| Formula | System | Functional | Remark | Result |
|---|---|---|---|---|
| gaseous W(C2H4)(CO)5⁻ | doublet, anion of: pentacarbonyl(ethylene)tungsten | ωB97X-D3(BJ) | the ion is at best metastable | Hirshfeld charge on W 0.06 e; stockholder (Hirshfeld) charge on the coordinated ethene -0.29 e; minimum Hirshfeld fragment charge of one carbonyl ligand -0.24 e; maximum Hirshfeld ligand charge q_max(CO) -0.09 e; Hirshfeld spin population ρ_spin(W) -0.01; Hirshfeld spin population on the ethylene ligand 0.25 |
| gaseous WOF4(AsH3)⁻ | doublet, anion of: (arsine)tetrafluorooxotungsten | ωB97X-D3(BJ) | - | Hirshfeld charge on W 0.58 e; Hirshfeld charge on O -0.39 e; Hirshfeld net atomic charge on each fluorine -0.31 e; Hirshfeld charge on the arsine ligand 0.05 e; Hirshfeld spin population ρ_spin(W) 0.83; Hirshfeld spin population ρ_spin(O) -0.03 |
| gaseous WClBr | name: bromochlorotungsten | ωB97X-D3(BJ) | a ground state's spin is unsure | Hirshfeld charge on W 0.35 e; Hirshfeld charge on Cl -0.18 e; Hirshfeld charge on Br -0.17 e; Hirshfeld spin population ρ_spin(W) 3.74; Hirshfeld spin population ρ_spin(Cl) 0.13; Hirshfeld spin population ρ_spin(Br) 0.13 |
| gaseous WCl5⁺ | singlet, cation of: tungsten pentachloride | ωB97X-D3(BJ) | - | Hirshfeld charge on W 0.67 e; least positive Hirshfeld charge at a single Cl center 0.03 e; highest net charge on an individual chlorine atom from Hirshfeld population analysis 0.09 e |
| gaseous WCl2(OH) | name: dichloro(hydroxo)tungsten | ωB97X-D3(BJ) | - | Hirshfeld charge on W 0.47 e; Hirshfeld net atomic charge on each chlorine -0.17 e; Hirshfeld partial charge of the OH fragment -0.12 e; Hirshfeld spin population ρ_spin(W) 2.67; Hirshfeld spin on each Cl 0.12; Hirshfeld spin population of the OH ligand 0.10 |
| gaseous WO2F⁺ | singlet, cation of: fluorodioxotungsten | ωB97X-D3(BJ) | - | Hirshfeld charge on W 1.42 e; Hirshfeld net atomic charge on each oxygen -0.17 e; Hirshfeld charge on F -0.09 e |
| gaseous WF5(OSiMe3)⁺ | doublet, cation of: pentafluoro(trimethylsiloxo)tungsten | ωB97X-D3(BJ) | - | Hirshfeld charge on W 1.02 e; least positive Hirshfeld charge at a single F center -0.17 e; highest net charge on an individual fluorine atom from Hirshfeld population analysis -0.12 e; Hirshfeld charge on the trimethylsiloxo ligand 0.72 e; Hirshfeld spin population ρ_spin(W) 0.01; Hirshfeld spin on each F 0.00 |
| gaseous WO(NH2)⁻ | triplet, anion of: amidooxotungsten | ωB97X-D3(BJ) | a ground state's spin is unsure | Hirshfeld charge on W -0.23 e; Hirshfeld charge on O -0.49 e; Hirshfeld charge on the NH2 ligand -0.28 e; Hirshfeld spin population ρ_spin(W) 2.02; Hirshfeld spin population ρ_spin(O) -0.03; Hirshfeld spin population ρs(amido) 0.01 |
| gaseous WCl2(OH)⁻ | triplet, anion of: dichloro(hydroxo)tungsten | ωB97X-D3(BJ) | a ground state's spin is unsure | Hirshfeld charge on W -0.10 e; Hirshfeld net atomic charge on each chlorine -0.33 e; Hirshfeld partial charge of the OH fragment -0.24 e; Hirshfeld spin population ρ_spin(W) 1.78; Hirshfeld spin on each Cl 0.09; Hirshfeld spin population of the OH ligand 0.05 |
| gaseous WFCl⁺ | quartet, cation of: chlorofluorotungsten | ωB97X-D3(BJ) | - | Hirshfeld charge on W 0.98 e; Hirshfeld charge on F -0.09 e; Hirshfeld charge on Cl 0.11 e; Hirshfeld spin population ρ_spin(W) 2.96; Hirshfeld spin population ρ_spin(F) 0.03; Hirshfeld spin population ρ_spin(Cl) 0.01 |
| gaseous W(PF3)3⁺ | doublet, cation of: tris(trifluorophosphine)tungsten | ωB97X-D3(BJ) | - | Hirshfeld charge on W 0.42 e; least positive Hirshfeld charge on one trifluorophosphine ligand 0.16 e; most positive Hirshfeld charge on one trifluorophosphine ligand 0.22 e; Hirshfeld spin population ρ_spin(W) 0.75; lowest Hirshfeld spin population on one trifluorophosphine ligand 0.07; highest Hirshfeld spin population on one trifluorophosphine ligand 0.10 |
| gaseous WH2Cl3⁺ | singlet, cation of: trichlorodihydridotungsten | ωB97X-D3(BJ) | - | Hirshfeld charge on W 0.67 e; Hirshfeld net atomic charge on each hydrogen 0.01 e; least positive Hirshfeld charge at a single Cl center 0.08 e; highest net charge on an individual chlorine atom from Hirshfeld population analysis 0.15 e |
| gaseous WCl2Br3⁺ | singlet, cation of: tribromodichlorotungsten | ωB97X-D3(BJ) | - | Hirshfeld charge on W 0.56 e; Hirshfeld net atomic charge on each chlorine 0.02 e; Hirshfeld net atomic charge on each bromine 0.14 e |
| gaseous W(CO)5⁻ | doublet, anion of: pentacarbonyltungsten | ωB97X-D3(BJ) | - | Hirshfeld charge on W -0.07 e; minimum Hirshfeld fragment charge of one carbonyl ligand -0.22 e; maximum Hirshfeld ligand charge q_max(CO) -0.18 e; Hirshfeld spin population ρ_spin(W) 0.37; lowest Hirshfeld spin population among the carbonyl ligands -0.06; highest CO ligand spin population (Hirshfeld) 0.17 |
| gaseous WOF4(NHMe2) | name: (dimethylamine)tetrafluorooxotungsten | ωB97X-D3(BJ) | - | Hirshfeld charge on W 0.88 e; Hirshfeld charge on O -0.28 e; Hirshfeld net atomic charge on each fluorine -0.21 e; Hirshfeld charge on the dimethylamine ligand 0.23 e |
| gaseous WCl6⁺ | doublet, cation of: tungsten hexachloride | ωB97X-D3(BJ) | - | Hirshfeld charge on W 0.59 e; least positive Hirshfeld charge at a single Cl center 0.03 e; highest net charge on an individual chlorine atom from Hirshfeld population analysis 0.09 e; Hirshfeld spin population ρ_spin(W) 0.01; lowest spin population on an individual chlorine atom from Hirshfeld analysis 0.00; max. Hirshfeld spin on any one Cl atom 0.50 |
| gaseous WCl4(NH2)⁺ | singlet, cation of: amidotetrachlorotungsten | ωB97X-D3(BJ) | - | Hirshfeld charge on W 0.70 e; least positive Hirshfeld charge at a single Cl center 0.03 e; highest net charge on an individual chlorine atom from Hirshfeld population analysis 0.06 e; Hirshfeld charge on the NH2 ligand 0.10 e |
| gaseous WOF4⁻ | doublet, anion of: tetrafluorooxotungsten | ωB97X-D3(BJ) | - | Hirshfeld charge on W 0.65 e; Hirshfeld charge on O -0.39 e; Hirshfeld net atomic charge on each fluorine -0.31 e; Hirshfeld spin population ρ_spin(W) 0.83; Hirshfeld spin population ρ_spin(O) -0.02; Hirshfeld spin on each F 0.05 |
| gaseous WI6 | name: tungsten hexaiodide | ωB97X-D3(BJ) | the neutral has a lower form | Hirshfeld charge on W 0.31 e; Hirshfeld net atomic charge on each iodine -0.05 e |
| gaseous WCl5(NHMe)⁺ | doublet, cation of: pentachloro(methylamido)tungsten | ωB97X-D3(BJ) | the ion is at best metastable | Hirshfeld charge on W 0.62 e; least positive Hirshfeld charge at a single Cl center -0.01 e; highest net charge on an individual chlorine atom from Hirshfeld population analysis 0.07 e; Hirshfeld charge on the methylamido ligand 0.34 e; Hirshfeld spin population ρ_spin(W) -0.01; lowest spin population on an individual chlorine atom from Hirshfeld analysis -0.02 |
| gaseous WO2(NH2)2⁻ | doublet, anion of: diamidodioxotungsten | ωB97X-D3(BJ) | - | Hirshfeld charge on W 0.52 e; Hirshfeld net atomic charge on each oxygen -0.50 e; Hirshfeld charge on each NH2 ligand -0.26 e; Hirshfeld spin population ρ_spin(W) 0.82; Hirshfeld spin on each O 0.02; integrated Hirshfeld spin density on each amido ligand 0.07 |
| gaseous WHF2⁻ | triplet, anion of: difluorohydridotungsten | ωB97X-D3(BJ) | a ground state's spin is unsure | Hirshfeld charge on W -0.17 e; Hirshfeld charge on H -0.18 e; least positive Hirshfeld charge at a single F center -0.34 e; highest net charge on an individual fluorine atom from Hirshfeld population analysis -0.32 e; Hirshfeld spin population ρ_spin(W) 1.85; Hirshfeld spin population ρ_spin(H) 0.04 |
| gaseous WBr3 | name: tungsten tribromide | ωB97X-D3(BJ) | - | Hirshfeld charge on W 0.33 e; Hirshfeld net atomic charge on each bromine -0.11 e; Hirshfeld spin population ρ_spin(W) 2.66; Hirshfeld spin on each Br 0.11 |
| gaseous W(OH)4⁺ | doublet, cation of: tetrahydroxotungsten | ωB97X-D3(BJ) | - | Hirshfeld charge on W 1.00 e; sum of the O and H Hirshfeld charges in each hydroxo ligand 0.00 e; Hirshfeld spin population ρ_spin(W) 0.78; Hirshfeld spin density on each hydroxide ligand 0.06 |
| gaseous WOCl3 | name: trichlorooxotungsten | ωB97X-D3(BJ) | - | Hirshfeld charge on W 0.63 e; Hirshfeld charge on O -0.28 e; least positive Hirshfeld charge at a single Cl center -0.13 e; highest net charge on an individual chlorine atom from Hirshfeld population analysis -0.10 e; Hirshfeld spin population ρ_spin(W) 0.75; Hirshfeld spin population ρ_spin(O) -0.01 |
| gaseous WH2F⁻ | quintet, anion of: fluorodihydridotungsten | ωB97X-D3(BJ) | - | Hirshfeld charge on W -0.16 e; Hirshfeld net atomic charge on each hydrogen -0.23 e; Hirshfeld charge on F -0.38 e; Hirshfeld spin population ρ_spin(W) 3.76; Hirshfeld spin on each H 0.08; Hirshfeld spin population ρ_spin(F) 0.08 |
| gaseous WO(OMe)⁺ | triplet, cation of: methoxooxotungsten | ωB97X-D3(BJ) | a ground state's spin is unsure | Hirshfeld charge on W 1.09 e; net Hirshfeld charge on the single-atom oxygen ligand of the central tungsten -0.20 e; Hirshfeld (stockholder) charge of coordinated methoxide 0.12 e; Hirshfeld spin population ρ_spin(W) 1.92; Hirshfeld spin density on the terminal O of the central W atom 0.00; OCH3 group spin population (Hirshfeld) 0.08 |
| gaseous WCl5(SMe)⁺ | doublet, rearranged, cation of: pentachloro(methanethiolato)tungsten | ωB97X-D3(BJ) | - | Hirshfeld charge on W 0.47 e; least positive Hirshfeld charge at a single Cl center -0.07 e; highest net charge on an individual chlorine atom from Hirshfeld population analysis 0.17 e; Hirshfeld spin population ρ_spin(W) 0.74; lowest spin population on an individual chlorine atom from Hirshfeld analysis -0.01; max. Hirshfeld spin on any one Cl atom 0.09 |
| gaseous W(CO)5(OH2)⁺ | doublet, cation of: aquapentacarbonyltungsten | ωB97X-D3(BJ) | - | Hirshfeld charge on W 0.18 e; minimum Hirshfeld fragment charge of one carbonyl ligand 0.08 e; maximum Hirshfeld ligand charge q_max(CO) 0.11 e; Hirshfeld charge on the aqua ligand 0.31 e; Hirshfeld spin population ρ_spin(W) 0.63; lowest Hirshfeld spin population among the carbonyl ligands 0.05 |
| gaseous W(PF3) | name: (trifluorophosphine)tungsten | ωB97X-D3(BJ) | a ground state's spin is unsure | Hirshfeld charge on W 0.12 e; sum of Hirshfeld atomic charges over the PF₃ ligand -0.12 e; Hirshfeld spin population ρ_spin(W) 3.85; Hirshfeld spin population on the trifluorophosphine ligand 0.15 |
| gaseous WCl3Br⁺ | doublet, cation of: bromotrichlorotungsten | ωB97X-D3(BJ) | - | Hirshfeld charge on W 0.62 e; Hirshfeld net atomic charge on each chlorine 0.08 e; Hirshfeld charge on Br 0.15 e; Hirshfeld spin population ρ_spin(W) 0.71; Hirshfeld spin on each Cl 0.07; Hirshfeld spin population ρ_spin(Br) 0.08 |
| gaseous WO(NH2)2⁻ | doublet, anion of: diamidooxotungsten | ωB97X-D3(BJ) | - | Hirshfeld charge on W 0.07 e; Hirshfeld charge on O -0.48 e; Hirshfeld charge on each NH2 ligand -0.30 e; Hirshfeld spin population ρ_spin(W) 0.93; Hirshfeld spin population ρ_spin(O) -0.02; integrated Hirshfeld spin density on each amido ligand 0.04 |